{"compound": "MgHfS3", "space_group": "C2/m, monoclinic", "method": "r2SCAN meta-GGA", "crystal density [g/cm^3]": 4.65, "atomisation energy per atom [eV/atom]": 5.12}
{"compound": "ordered W0.8Mo0.2", "space_group": "I4/mmm, tetragonal", "system": "(107) surface plane", "method": "r2SCAN meta-GGA", "surface formation energy [J/m2]": 3.65}